Computed values

crystal  symmetry  functional  result
Mg₈PdAu₂ intermetallic  C2/m  r²SCAN  real part of the dielectric constant at a wavelength of 633 nm -17; imaginary part of the relative permittivity at 633 nm 18
C₁₂H₁₀Cl₂N₆O₈  P1̄  r²SCAN+rVV10 shifted to the HSE06 gap  optical absorption edge at 1 μm⁻¹ (direct transitions only) 2.99 eV; computed excess of the optical onset over the energy gap 0.02 eV; optical absorption edge at 10 μm⁻¹ (direct transitions only) 4.17 eV; direct absorption coefficient at 589 nm 0.00 per μm; photovoltaic efficiency limit of a 0.5 μm film from direct optical transitions 3.3 %